Simulation summary

Within r2SCAN ΔSCF on r2SCAN+rVV10 geometries, a surface Zn atom (bonded to 3 O, and to O of the adsorbate; 1.6 Å below the adsorbate-free surface's top heavy atom) beside intact adsorbed hexafluoroacetylacetone (enol) on clean a-InGaZnO4 slab (coverage 0.86 per nm²) (remark: its lab check passed, but had no case like this; one small patch, and a learned potential made the glass; at best metastable, as a reacted form is lower; a bond of the surface opens) is found to have a ΔEB(Zn 2p3/2) relative to the substrate line of 0.14 eV, an initial-state contribution to the Zn 2p3/2 core-level shift relative to the substrate peak of -0.06 eV and a final-state term of ΔEB(Zn 2p3/2) relative to the substrate peak of 0.20 eV. A surface Zn atom (bonded to 4 O; 1.2 Å below the adsorbate-free surface's top heavy atom; one of 3 alike) beside the adsorbed product of the step O-H* + InMe3 → O-InMe2* + CH4 on hydroxylated (0001) slab of wurtzite ZnO (bridging OH: 5.6 nm⁻²) (coverage 0.92 per nm²) was studied in HSE06 ΔSCF on r2SCAN+rVV10 geometries (remark: its lab check passed, but had no case like this; the slab has an unscreened polarization field; the slab's own field lowers the top's lines by roughly 0.2 eV against the substrate's; the product may have lower forms), where its ΔEB(Zn 2p3/2) relative to the substrate line equals 0.69 eV.